First-principles data

At the r²SCAN level, the AuRb4Cs5O(021) surface in Cmcm, #63 (remark: perhaps lowered by a distortion) shows a specific surface energy of 0.07 J m-2.

According to r²SCAN, the Bi2YLi(111) surface in P4/nmm, #129 has a specific surface energy of 0.65 J m-2.